DFT results

Calculations on a 2D sheet of Hf4 S1 Se11 Zr2 with HSE03 (remark: doubtful: it includes the strain energy of another functional's geometry) yield a ΔE<sub>mix</sub> vs. isostructural 2D Hf<sub>2</sub>ZrS<sub>6</sub> and 2D Hf<sub>2</sub>ZrSe<sub>6</sub> of -0.461 meV per atom.